Simulation summary

- a single Ir adatom on Al(111) under 1.5% of biaxial compression: r2SCAN+rVV10 d_TS(ad–Al), shortest, lowest-barrier hop 2.30 Å, saddle-point height over the outermost atom of the clean surface, lowest-energy hopping path 1.49 Å, absolute value of the Hirshfeld-projected spin moment on the adatom, easiest-hop TS 0.00 μ_B